DFT results

cubic Sc$_{3}$CrN$_{4}$ (space group Pm-3m)
functional: PBE
largest atomic moment: 2.31 μB
magnetisation: 0.00 T
lead of parallel spins over the best other order: -203 meV per magnetic atom